{"formula": "GaInO₄Zn", "sg": "R3m, No. 160", "case": "Zn-site Sb, ordered host, 1×10²⁰ defects per cm³ in charge state +3, excluding free-carrier scattering", "xc": "HSE06 (partly with r²SCAN force constants) + T-matrix and Boltzmann transport", "remark": "the same calculation in r2SCAN missed its lab check on dopants that give free carriers; the defect's scattering is probably a little low; the real, disordered material conducts heat much less well", "mean phonon-defect scattering rate (0.5 THz) [ns⁻¹]": 0.058, "mean phonon-defect scattering rate (1 THz) [ns⁻¹]": 1.3}
{"formula": "alpha-Ga2O3", "sg": "R-3c", "case": "B on Ga's site, charge +4, B relaxed off the site, no free-carrier scattering, 1e20 defects/cm³", "xc": "HSE06 (partly with r²SCAN force constants) + T-matrix and Boltzmann transport", "remark": "the same calculation in r2SCAN missed its lab check on dopants that give free carriers; the defect's scattering is probably a little low; rough, as an atom is too loosely held to be harmonic", "mean phonon-defect scattering rate (1.5 THz) [ns⁻¹]": 200, "mean phonon-defect scattering rate (2 THz) [ns⁻¹]": 220, "mean phonon-defect scattering rate (3 THz) [ns⁻¹]": 200, "mean phonon-defect scattering rate (4 THz) [ns⁻¹]": 170, "mean phonon-defect scattering rate (6 THz) [ns⁻¹]": 180, "mean phonon-defect scattering rate (8 THz) [ns⁻¹]": 200}